DFT results

Task: estimate the BLYP result for triclinic BiSbP2O10 in P-1.
Answer: conduction-band effective mass 1.18 m0

Q: What does mBJ give for triclinic SnGeSi2O8 in P1?
A: The conduction-band effective mass is 1.00 m0.